First-principles data

## tetragonal KBa4Hf5N10 [P4/n]
r²SCAN results
ΔE_f: -1.44 eV/atom

## Li7ScHf2N6 [P-31m]
r²SCAN results
ΔE_f: -1.19 eV/atom

## monoclinic LaTaO4 [C2/c]
r²SCAN results
ΔE_f: -3.52 eV/atom

## NiInHfTe2 [Pmna]
r²SCAN results
ΔE_f: -0.49 eV/atom

## triclinic Rb2C14Te3 [P1]
r2SCAN+rVV10 results
ΔE_f: -0.16 eV/atom

## orthorhombic ReI3 [Pmmn]
r2SCAN+rVV10 results
ΔE_f: 0.08 eV/atom
measured: ReI3 (phase not stated): formation enthalpy = -10 kJ/mol, or -0.0259 eV/atom (single crystal, 298 K)

## monoclinic KNb8O14 [C2/m]
r²SCAN results
ΔE_f: -2.66 eV/atom

## hexagonal NaSrAs [P-62m]
r²SCAN results
ΔE_f: -1.07 eV/atom

## triclinic Ba23HgMo8O48 [P-1]
r2SCANh results
ΔE_f: -2.72 eV/atom

## rhombohedral AgInSe2 [R-3m]
r²SCAN results
ΔE_f: -0.47 eV/atom
measured: AgInSe2 (I-42d): formation enthalpy = -241.8 kJ/mol

## monoclinic ordered PtGe0.5Si0.5 [P2_1/m]
r²SCAN results
ΔE_f: -0.58 eV/atom

## monoclinic Ni4VW3O16 [P2]
r²SCAN results
ΔE_f: -1.94 eV/atom